DFT results

Ag1 Ca1 Sr2 (space group No. 99)
functional: MS-B86bl
remark: doubtful
average vF: 3.295 10⁵ m/s

Ca1 Mg1 Y1 Zn1 (space group No. 99)
functional: GGA-PBEsol
average vF: 2.913 10⁵ m/s
VRH shear modulus G: 22.35 GPa
isotropic Young's modulus in the Voigt–Reuss–Hill (VRH) scheme: 56.32 GPa
elastic modulus C11: 64.45 GPa
elastic modulus C12: 25.82 GPa
elastic modulus C13: 32.56 GPa

La2 Ti1 Y1 (space group No. 47), at the lattice parameters of La2YSc
functional: r²SCAN
remark: doubtful
average vF: 2.366 10⁵ m/s

Ca1 Sb1 Sn2 (space group No. 123), under biaxial strain of -4.5% in the (001) plane
functional: DFT-LDA
remark: doubtful
average vF: 8.489 10⁵ m/s
energy difference ΔE with respect to the unstrained lattice: 31.05 meV/atom

Ca2 Cu1 In1 (space group No. 123)
functional: r²SCAN
remark: doubtful
average vF: 5.017 10⁵ m/s

NiAs-type TiSe, +2% biaxial strain in (11-20), no Poisson relaxation
functional: DFT-LDA
remark: doubtful
average vF: 2.262 10⁵ m/s

Ba2 Ge1 Si1 (space group No. 38)
functional: PBEsol+D3(BJ)
remark: doubtful
average vF: 2.930 10⁵ m/s

Mg2 Pt1 Sn1 (space group No. 123)
functional: r²SCAN
remark: doubtful
average vF: 8.359 10⁵ m/s

Nb1 S1 (space group No. 194), wurtzite input cell
functional: PBEsol+SOC
average vF: 3.663 10⁵ m/s

Ag1 Pd2 Sn1 (space group No. 99)
functional: SCAN
remark: doubtful
average vF: 5.903 10⁵ m/s

TiIn (space group P21/m)
functional: rMS-RPBEl
remark: doubtful
average vF: 2.376 10⁵ m/s

SrHfAu2 (space group P4/mmm)
functional: HSE
remark: doubtful
average vF: 5.267 10⁵ m/s

CaLa3 (space group P-6m2), on the lattice of CaY3
functional: HSE
remark: doubtful
average vF: 2.397 10⁵ m/s

Au1 Ga1 Li1 Y1 (space group No. 216)
functional: GGA-PBEsol
remark: doubtful
average vF: 6.315 10⁵ m/s

Ni1 Pt1 Ti1 Zn1 (space group No. 119)
functional: LAK
average vF: 2.131 10⁵ m/s

Pd2InAl (space group P4/mmm)
functional: GGA-PBEsol
remark: doubtful
average vF: 8.651 10⁵ m/s

CrB-type SrSi (space group Cmcm)
functional: HISS
remark: doubtful
average vF: 4.231 10⁵ m/s

L12 CrPt3 (space group Pm-3m), -1.5% biaxial strain in the (001) plane
functional: BEEF-vdW
remark: doubtful
average vF: 2.773 10⁵ m/s

O1 Sc1 (space group No. 194)
functional: LAK
remark: doubtful
average vF: 3.553 10⁵ m/s

C1 W1 (space group No. 225), at the lattice parameters of TiC
functional: HSE
remark: doubtful
average vF: 8.721 10⁵ m/s

Au1 Bi2 Ni1 (space group No. 164), at the lattice parameters of NiAuSn2
functional: DFT-LDA
remark: doubtful
average vF: 7.565 10⁵ m/s

Ba1 Pd1 Si1 Sr1 (space group No. 160)
functional: rev-vdW-DF2
remark: doubtful
average vF: 2.686 10⁵ m/s

Au3 Pt1 (space group No. 12), under biaxial strain of +2.4% in the (001) plane
functional: HISS+SOC
average vF: 9.499 10⁵ m/s
energy difference ΔE with respect to the unstrained lattice: 6.851 meV/atom
average in-plane stress (σxx + σyy)/2 (tensile > 0): 2.647 GPa

Al1 In1 Sn2 (space group No. 123)
functional: DFT-LDA
remark: doubtful
average vF: 10.83 10⁵ m/s

Au1 Ca1 Sr2 (space group No. 99)
functional: r2SCAN+rVV10
remark: doubtful
average vF: 3.790 10⁵ m/s

Mo1 Pt2 (space group No. 139)
functional: optB86b-vdW
average vF: 2.259 10⁵ m/s

BaGeSb (space group P-6m2), on the lattice of BaGeAs
functional: MS2
remark: doubtful
average vF: 6.962 10⁵ m/s

Nb2CuSn (space group P4/mmm)
functional: LAK
remark: doubtful
average vF: 5.063 10⁵ m/s

Nb2CN (space group P3m1)
functional: r²SCAN
remark: doubtful
average vF: 3.428 10⁵ m/s

Cu1 Ru1 W2 (space group No. 65), at the lattice parameters of W2RuPt
functional: HISS
remark: doubtful
average vF: 6.500 10⁵ m/s

Ir1 Ru3 (space group No. 25)
functional: HSE
remark: doubtful
average vF: 6.475 10⁵ m/s

S1 Zr1 (space group No. 129)
functional: LDA (VWN)
remark: doubtful
average vF: 4.572 10⁵ m/s